compound & case & functional & remark & initial-state chemical shift of the O 1s binding energy from its mean in the defect-free film [eV] & initial-state chemical shift of the O 1s XPS binding energy from the same atom's defect-free value [eV] \\
\hline
am-InGaZnO$_4$ & O atom (bonded to 1 Ga and 3 Zn; 3.24 Å from the defect) at interstitial H (charge -1; as a hydroxyl; nearest metals Ga at 2.2 Å, Ga at 2.5 Å, Ga at 2.7 Å, Zn at 2.8 Å and In at 3.0 Å) & r²SCAN & not checked against measurements; a learned potential made the glass; metals trap two of the electrons, and in HSE06 such forms are almost never as stable as charge +1; includes a lasting rearrangement of the glass; without the cell's charged background, about 0.2 eV higher per unit of positive charge; with the core hole its sign may differ & -0.56 & -0.91 \\